* tetragonal SrMg2Sn2 (I4/mmm, No. 139), +2.4% uniaxial strain along [110], other dimensions held: rev-vdW-DF2 electronic density of states near the Fermi level (within about 0.2 eV) 0.371 states/eV per atom, total energy per atom referenced to zero strain 2.659 meV atom⁻¹, applied uniaxial stress (σ > 0 for tension) 1.315 GPa
* orthorhombic TiSe3 (titanium triselenide) (Cmcm, No. 63): MVS electronic density of states near the Fermi level (within about 0.2 eV) 0.077 states/eV per atom
* hexagonal LaAu3Cu2 (P6/mmm, No. 191): optB88-vdW electronic density of states near the Fermi level (within about 0.2 eV) 0.687 states/eV per atom
* cubic IrPdCuGa (F-43m, No. 216), at 10 GPa: optPBE-vdW electronic density of states near the Fermi level (within about 0.2 eV) 0.347 states/eV per atom, mean Fermi speed 5.740 10⁵ m/s
* hexagonal SrAuSb (P-6m2, No. 187), +1.6% uniaxial strain along [11-20]: PBEsol+D3(BJ) electronic density of states near the Fermi level (within about 0.2 eV) 0.182 states/eV per atom
* tetragonal RuRh2 (I4/mmm, No. 139): r2SCAN electronic density of states near the Fermi level (within about 0.2 eV) 0.958 states/eV per atom, mean Fermi speed 5.479 10⁵ m/s, unscreened plasma energy averaged over polarisation directions 8.429 eV, ab-plane unscreened plasma frequency 9.011 eV, ωp ∥ c 7.124 eV, orientation-averaged ρλ product 4.634 10⁻¹⁶ Ω m²
* rhombohedral ZnSc2O (R3m, No. 160): r2SCAN electronic density of states near the Fermi level (within about 0.2 eV) 0.736 states/eV per atom, mean Fermi speed 2.548 10⁵ m/s
* CaRh3Ga2 (P6/mmm), on the lattice of LaRh3Ga2: mBEEF (remark: doubtful) electronic density of states near the Fermi level (within about 0.2 eV) 0.505 states/eV per atom
* CoNi3Cu2Sn2 (Fmmm), at 1.5 GPa: WC electronic density of states near the Fermi level (within about 0.2 eV) 0.450 states/eV per atom
* HfZr2Se3Te3 (P3m1), at 4.5 GPa: r2SCAN+rVV10 electronic density of states near the Fermi level (within about 0.2 eV) 0.226 states/eV per atom
* WNbC2 (R3m): r2SCAN electronic density of states near the Fermi level (within about 0.2 eV) 0.348 states/eV per atom, mean Fermi speed 5.112 10⁵ m/s
* cubic LaAgZn2 (F-43m, No. 216), on the lattice of ScAgZn2: MS-B86bl electronic density of states near the Fermi level (within about 0.2 eV) 0.296 states/eV per atom, mean Fermi speed 5.589 10⁵ m/s
* MnFeAl2 (P4/mmm), +2% biaxial strain in the (100) plane, other dimensions held: r2SCAN-L electronic density of states near the Fermi level (within about 0.2 eV) 0.672 states/eV per atom, mean Fermi speed 2.703 10⁵ m/s, spin polarization near the Fermi level -55.09 %, maximum atom-resolved spin moment 2.465 Bohr magnetons
* tetragonal SrPb2Bi (P4/mmm, No. 123), +0.8% biaxial strain in the (110) plane: LDA (remark: doubtful) electronic density of states near the Fermi level (within about 0.2 eV) 0.559 states/eV per atom
* cubic Mn2GaGe (Fm-3m, No. 225): r2SCAN electronic density of states near the Fermi level (within about 0.2 eV) 0.795 states/eV per atom, mean Fermi speed 4.326 10⁵ m/s, spin polarization near the Fermi level -50.36 %, maximum atom-resolved spin moment 3.580 Bohr magnetons
* PtPd2In (P4/mmm): r2SCAN electronic density of states near the Fermi level (within about 0.2 eV) 0.732 states/eV per atom, mean Fermi speed 4.014 10⁵ m/s
* monoclinic InGa2AlN2As2 (Pm, No. 6), at 6 GPa: HSE06 electronic density of states near the Fermi level (within about 0.2 eV) 0.085 states/eV per atom
* Hf2W3 (R-3m): LDA electronic density of states near the Fermi level (within about 0.2 eV) 0.882 states/eV per atom
* orthorhombic CaAuCu (Imm2, No. 44): LDA (VWN) electronic density of states near the Fermi level (within about 0.2 eV) 0.366 states/eV per atom
* tetragonal NbRh (P4/mmm, No. 123), +0.8% biaxial strain in the (100) plane: SCAN electronic density of states near the Fermi level (within about 0.2 eV) 0.779 states/eV per atom, mean Fermi speed 6.363 10⁵ m/s, total energy per atom referenced to zero strain 2.521 meV atom⁻¹, avg. in-plane stress (+ = tension) 4.008 GPa
* CaPt3Cu2 (P6/mmm): WC+SOC (remark: doubtful) electronic density of states near the Fermi level (within about 0.2 eV) 0.583 states/eV per atom
* MgYIr2Ge2 (P-3m1): mTASK electronic density of states near the Fermi level (within about 0.2 eV) 0.353 states/eV per atom
* tetragonal HfZrSi2As2 (P4mm, No. 99), on the lattice of HfZrGe2As2: optPBE-vdW (remark: doubtful) electronic density of states near the Fermi level (within about 0.2 eV) 0.379 states/eV per atom
* tetragonal Cd2HfZn3 (P4/mmm, No. 123): r2SCAN+SOC electronic density of states near the Fermi level (within about 0.2 eV) 0.287 states/eV per atom
* La6Cu3Ni (Amm2), +0.5% uniaxial strain along [010]: HSE12s+SOC (remark: doubtful) electronic density of states near the Fermi level (within about 0.2 eV) 0.902 states/eV per atom
* orthorhombic Y2Ir2Cu (Immm, No. 71), -1.5% uniaxial strain along [010]: r2SCAN+SOC electronic density of states near the Fermi level (within about 0.2 eV) 0.624 states/eV per atom, total energy per atom referenced to zero strain 1.744 meV atom⁻¹, applied uniaxial stress (σ > 0 for tension) -1.917 GPa
* Ca3ZnO (Pm-3m): SCAN electronic density of states near the Fermi level (within about 0.2 eV) 0.582 states/eV per atom
* cubic La3SnO (Pm-3m, No. 221), -0.8% biaxial strain in the (001) plane: HSE06 electronic density of states near the Fermi level (within about 0.2 eV) 0.748 states/eV per atom, total energy per atom referenced to zero strain 1.395 meV atom⁻¹, avg. in-plane stress (+ = tension) -1.131 GPa
* tetragonal Ni3FeAl4 (P4/mmm, No. 123): PBEsol electronic density of states near the Fermi level (within about 0.2 eV) 0.602 states/eV per atom, Voigt–Reuss–Hill shear modulus 87.66 GPa, polycrystalline Young's modulus (Hill) 225.9 GPa, C11 249.9 GPa, C12 136.7 GPa, C13 150.9 GPa
* trigonal Mg6Ag2Pd (P-3m1, No. 164), on the lattice of Mg6Rh2Pd: HSE06 electronic density of states near the Fermi level (within about 0.2 eV) 0.242 states/eV per atom
* hexagonal Nb4InGaC2 (P-6m2, No. 187): PBEsol electronic density of states near the Fermi level (within about 0.2 eV) 0.437 states/eV per atom, Voigt–Reuss–Hill shear modulus 110.4 GPa, polycrystalline Young's modulus (Hill) 275.9 GPa, C11 323.2 GPa, C12 91.12 GPa, C13 132.5 GPa
* trigonal Ge2SSe2Te (P3m1, No. 156): HSE06 electronic density of states near the Fermi level (within about 0.2 eV) 0.358 states/eV per atom